With DD-RSH-CAM, we obtain for a La-on-Hg substitution in Cu2 Hg1 S1 Si1 Te3 [Cm] a transition level above valence band (+1/0) of 0.95 eV and a transition level below conduction band (+1/0) of 0.01 eV. Calculations on an O vacancy in O1 S2 Y2 [P21/c] with HSE (remark: further charges may be stable) yield a transition level above valence band (+2/+1) of 1.81 eV, a transition level below conduction band (+2/+1) of 1.77 eV, a transition level above valence band (+1/0) of 2.60 eV and a transition level below conduction band (+1/0) of 0.98 eV.